First-principles data

Task: estimate the DFT (r2SCAN) result for Ga7AlAs2Sb6 [Pm].
Answer: distance from antimony to the closest atom in its first coordination shell 2.606 Å and maximum first-shell bond length around antimony 2.677 Å

Task: estimate the LAK result for Ta3Hf3GeSi2 [P-62m].
Answer: N(E) within ~0.2 eV of EF 0.432 states/eV per atom

Task: estimate the HISS result for Y3Co4As4 [Immm].
Answer: calculated electronic band gap 0.00 eV

Q: What does DFT-PBEsol give for ZrPtAl [P-62m]?
A: The atomic volume is 17.4 Å^3/atom.

Task: estimate the DFT (LDA) result for BeAg2SiTe3S [P1].
Answer: formation energy per atom -0.22 eV atom⁻¹

Task: estimate the SevenNet-0 (machine-learned potential) result for ZnAl4P4S [R3m].
Answer: elastic tensor component C44 27.33 GPa, Voigt-Reuss-Hill Poisson ratio ν_VRH 0.332, aggregate compressional wave velocity VP 6.766 km s⁻¹, transverse elastic wave velocity in the polycrystal 3.390 km s⁻¹ and Debye temperature from elastic constants 412.9 K

Q: What does rev-vdW-DF2 give for InGaCl6 [C2] (using the InAlCl6 cell parameters)?
A: The calculated direct band gap is 3.452 eV.

Q: What does DFT (r2SCAN) give for Ba3PtPd8 [R-3m] (using the Ca3PtPd8 cell parameters)?
A: The mean distance to the closest neighbouring atom is 2.769 Å and the average distance from the Ba site to its first coordination shell is 3.290 Å.